Calculated properties

Q: What does PBEsol+DMFT give for Pd6NiAg in P4/mmm?
A: The largest lasting moment of a d shell in the paramagnet is 0.866 μB and the largest instantaneous moment of a d shell is 1.051 μB.

Q: What does PBEsol+DMFT give for BaMnS₂O₈ in R3̄?
A: The largest lasting moment of a d shell in the paramagnet is 4.871 μB and the largest instantaneous moment of a d shell is 4.884 μB.

Q: What does PBEsol+DMFT give for V5Se4 in I4/m?
A: The largest lasting moment of a d shell in the paramagnet is 0.376 μB and the largest instantaneous moment of a d shell is 1.937 μB.

Task: estimate the PBEsol+DMFT result for a neutral P antisite on the Ni site (next to 2 Ge and 2 P) in La₂Ni₄GeP₃ in P4mm (30-atom cell).
Answer: largest lasting moment of a d shell in the paramagnet 0.043 μB and largest instantaneous moment of a d shell 0.984 μB

Task: estimate the PBEsol+DMFT result for ilmenite NiTiO₃ (112̄0) (7.5 Å film) (remark: not the ground state).
Answer: largest lasting moment of a d shell in the paramagnet 1.873 μB and largest instantaneous moment of a d shell 1.913 μB

Q: What does PBEsol+DMFT give for a neutral S vacancy (4-fold site) in HfMnInS3 in Cmcm (36-atom cell) (remark: not the ground state)?
A: The largest lasting moment of a d shell in the paramagnet is 3.827 μB and the largest instantaneous moment of a d shell is 3.933 μB.

Task: estimate the PBEsol+DMFT result for ZrTi₂Fe₃ (110) in P4/mmm (6.3 Å film).
Answer: largest lasting moment of a d shell in the paramagnet 0.711 μB, largest instantaneous moment of a d shell 1.891 μB and mass enhancement of the quasiparticles 1.560

Task: estimate the PBEsol+DMFT result for ErMn₂Ge₂ (100) in I4/mmm (5.8 Å film).
Answer: largest lasting moment of a d shell in the paramagnet 2.951 μB and largest instantaneous moment of a d shell 3.232 μB

Task: estimate the PBEsol+DMFT result for a neutral Mo monovacancy in MoCoP in Pnma (24-atom cell).
Answer: largest lasting moment of a d shell in the paramagnet 0.231 μB and largest instantaneous moment of a d shell 1.768 μB

Task: estimate the PBEsol+DMFT result for TaMo₂B₂ in P4/mbm.
Answer: largest lasting moment of a d shell in the paramagnet 0.068 μB, largest instantaneous moment of a d shell 1.708 μB and mass enhancement of the quasiparticles 1.056

Q: What does PBEsol+DMFT give for Ta₂Fe₃Co in R3̄m?
A: The largest lasting moment of a d shell in the paramagnet is 0.816 μB and the largest instantaneous moment of a d shell is 1.984 μB.

Task: estimate the PBEsol+DMFT result for TiCoPdGa in F-43m.
Answer: largest lasting moment of a d shell in the paramagnet 0.638 μB and largest instantaneous moment of a d shell 1.578 μB

Task: estimate the PBEsol+DMFT result for a neutral Ni antisite on the Cr site in CrNi₃Te₄ in P4̄3m (32-atom cell).
Answer: largest lasting moment of a d shell in the paramagnet 0.646 μB and largest instantaneous moment of a d shell 2.255 μB

Q: What does PBEsol+DMFT give for an atomically thin sheet of Ag₂MoBr₆ in R3̄ (2 layers)?
A: The largest lasting moment of a d shell in the paramagnet is 2.183 μB and the largest instantaneous moment of a d shell is 2.617 μB.

Task: estimate the PBEsol+DMFT result for N substituting for Se (site 1 of 4) in W2CrSe4Te2 in P3m1 (1 in 16).
Answer: largest lasting moment of a d shell in the paramagnet 3.055 μB and largest instantaneous moment of a d shell 3.373 μB

Q: What does PBEsol+DMFT give for Fe₂Rh₈Zn₂SnPb₃ in I4/mmm?
A: The largest lasting moment of a d shell in the paramagnet is 2.876 μB and the largest instantaneous moment of a d shell is 2.993 μB.